HISS run on interstitial O near the interface of amorphous SiO2 on amorphous InGaZnO4, 4.7 Å into the amorphous InGaZnO4 from interface 1, bonded to 1 In + 1 O + 1 Zn at charge +2, bonded to 1 Ga + 1 In + 1 Zn at charge -2 (remark: one site in one model; a metastable level in HSE06; the glass itself may hold the carrier; not converged with the cell's size; the same calculation in HSE06 missed its lab check) finished: (0/-1) charge transition level above the a-InGaZnO4 VBM = 3.23 eV